Task: estimate the r²SCAN result for SrAg2Au (#63).
Answer: elastic tensor component C11 96.4 GPa, elastic tensor component C12 43.1 GPa, elastic tensor component C13 58.7 GPa, elastic tensor component C22 105 GPa, elastic tensor component C23 45.5 GPa and elastic tensor component C33 79.6 GPa

Task: estimate the r2SCAN+rVV10 result for La5YBi6 (#12).
Answer: elastic tensor component C46 18.3 GPa

Q: What does r²SCAN give for BaCuGe3 (I4mm)?
A: The elastic tensor component C11 is 112 GPa, the elastic tensor component C12 is 52.8 GPa, the elastic tensor component C13 is 38.2 GPa, the elastic tensor component C33 is 109 GPa, the elastic tensor component C44 is 51.3 GPa and the elastic tensor component C66 is 39.8 GPa.

Task: estimate the r2SCAN+U result for Cd2FeGeO4 (#1).
Answer: elastic tensor component C45 5.9 GPa, elastic tensor component C46 1.0 GPa and elastic tensor component C56 7.5 GPa

Q: What does r2SCAN+rVV10 give for ZnIn2Te2Se2 (#5)?
A: The elastic tensor component C46 is 0.2 GPa.

Task: estimate the r²SCAN result for Na4Ti5O12 (C2/m).
Answer: elastic tensor component C44 39.9 GPa, elastic tensor component C55 43.5 GPa, elastic tensor component C66 78.6 GPa, elastic tensor component C15 -6.8 GPa, elastic tensor component C25 -0.3 GPa and elastic tensor component C35 10.6 GPa

Q: What does r²SCAN give for Ca2Pt2Al3 (#12)?
A: The elastic tensor component C44 is 80.1 GPa, the elastic tensor component C55 is 47.0 GPa, the elastic tensor component C66 is 36.8 GPa, the elastic tensor component C15 is -4.1 GPa, the elastic tensor component C25 is -2.0 GPa and the elastic tensor component C35 is 39.2 GPa.

Task: estimate the r2SCAN+rVV10 result for C5H6O6U (#14).
Answer: elastic tensor component C11 33.7 GPa, elastic tensor component C12 14.5 GPa, elastic tensor component C13 30.0 GPa, elastic tensor component C22 28.6 GPa, elastic tensor component C23 17.5 GPa and elastic tensor component C33 43.3 GPa

Q: What does r²SCAN give for Pd8InAl2 (#12)?
A: The elastic tensor component C11 is 229 GPa, the elastic tensor component C12 is 142 GPa, the elastic tensor component C13 is 109 GPa, the elastic tensor component C22 is 216 GPa, the elastic tensor component C23 is 138 GPa and the elastic tensor component C33 is 244 GPa.

Q: What does r2SCAN+rVV10 give for LuSeI (#59)?
A: The elastic tensor component C44 is 12.8 GPa, the elastic tensor component C55 is 13.7 GPa and the elastic tensor component C66 is 23.1 GPa.

Q: What does r2SCAN+rVV10 give for Sn5Te6 (#12)?
A: The elastic tensor component C44 is 26.5 GPa, the elastic tensor component C55 is 25.8 GPa, the elastic tensor component C66 is 15.8 GPa, the elastic tensor component C15 is -12.8 GPa, the elastic tensor component C25 is 9.9 GPa and the elastic tensor component C35 is -2.6 GPa.

Task: estimate the r²SCAN result for Mg2RhP (#38).
Answer: elastic tensor component C11 88.7 GPa, elastic tensor component C12 61.5 GPa, elastic tensor component C13 90.2 GPa, elastic tensor component C22 141 GPa, elastic tensor component C23 49.9 GPa and elastic tensor component C33 149 GPa

Q: What does r²SCAN give for SrMgNiZn2 (Imm2)?
A: The elastic tensor component C44 is 29.4 GPa, the elastic tensor component C55 is 23.2 GPa and the elastic tensor component C66 is 22.0 GPa.

Q: What does r²SCAN give for Sc4GeAsSe2 (#10)?
A: The elastic tensor component C44 is 67.8 GPa, the elastic tensor component C55 is 67.5 GPa, the elastic tensor component C66 is 57.1 GPa, the elastic tensor component C15 is -15.0 GPa, the elastic tensor component C25 is 14.8 GPa and the elastic tensor component C35 is 0.0 GPa.

Task: estimate the r²SCAN result for La2Ag2Al (C2/m).
Answer: elastic tensor component C44 15.8 GPa, elastic tensor component C55 12.0 GPa, elastic tensor component C66 9.6 GPa, elastic tensor component C15 -2.3 GPa, elastic tensor component C25 1.7 GPa and elastic tensor component C35 0.6 GPa

Task: estimate the r2SCAN+rVV10 result for C9H12INO3 (#4).
Answer: elastic tensor component C44 8.2 GPa, elastic tensor component C55 9.2 GPa, elastic tensor component C66 8.7 GPa, elastic tensor component C15 -1.0 GPa, elastic tensor component C25 3.1 GPa and elastic tensor component C35 1.8 GPa

Task: estimate the r²SCAN result for Mg5Ag6Ge (#71).
Answer: elastic tensor component C11 121 GPa, elastic tensor component C12 72.8 GPa, elastic tensor component C13 25.0 GPa, elastic tensor component C22 78.4 GPa, elastic tensor component C23 68.8 GPa and elastic tensor component C33 122 GPa

Task: estimate the r2SCAN+rVV10 result for C10H24N2O4 (C2/m) (remark: elastically unstable).
Answer: elastic tensor component C44 2.6 GPa, elastic tensor component C55 7.4 GPa, elastic tensor component C66 -0.6 GPa, elastic tensor component C15 -3.0 GPa, elastic tensor component C25 -1.0 GPa and elastic tensor component C35 0.4 GPa

Q: What does r²SCAN give for Gd2Te4SO14 (#2)?
A: The elastic tensor component C44 is 30.1 GPa, the elastic tensor component C55 is 20.7 GPa, the elastic tensor component C66 is 17.7 GPa, the elastic tensor component C14 is -0.9 GPa, the elastic tensor component C15 is 4.1 GPa and the elastic tensor component C16 is 4.6 GPa.

Q: What does r2SCAN+rVV10 give for C9H8O4S (#2)?
A: The elastic tensor component C45 is -1.0 GPa, the elastic tensor component C46 is 5.4 GPa and the elastic tensor component C56 is 1.8 GPa.

Task: estimate the r²SCAN result for Cu3Mo2O9 (#2).
Answer: elastic tensor component C44 26.3 GPa, elastic tensor component C55 35.2 GPa, elastic tensor component C66 33.7 GPa, elastic tensor component C14 -9.1 GPa, elastic tensor component C15 -14.5 GPa and elastic tensor component C16 -23.6 GPa

Q: What does r²SCAN give for AuPF6 (#225) (remark: elastically unstable)?
A: The elastic tensor component C11 is 33.9 GPa, the elastic tensor component C12 is 29.9 GPa and the elastic tensor component C44 is -0.9 GPa.

Q: What does r²SCAN give for W2CoB2 (#71)?
A: The elastic tensor component C44 is 231 GPa, the elastic tensor component C55 is 262 GPa and the elastic tensor component C66 is 262 GPa.

Task: estimate the r²SCAN result for Sr2MgPt4Ga3 (P-4m2).
Answer: elastic tensor component C11 122 GPa, elastic tensor component C12 68.0 GPa, elastic tensor component C13 94.5 GPa, elastic tensor component C33 137 GPa, elastic tensor component C44 43.6 GPa and elastic tensor component C66 18.9 GPa